DFT results

Q: What does PET-OMAD-S (machine-learned potential) give for SnGeSi (P3m1) (-2% uniaxial strain along [11-20])?
A: The volume is 25 Å³ per atom.

Q: What does rev-vdW-DF2 give for ZrMoTe4 (P-6m2, hexagonal) (biaxial ε_∥ = +3%, (0001) plane) (remark: doubtful)?
A: The density of states within about 0.2 eV of the Fermi level is 0.281 states/eV per atom.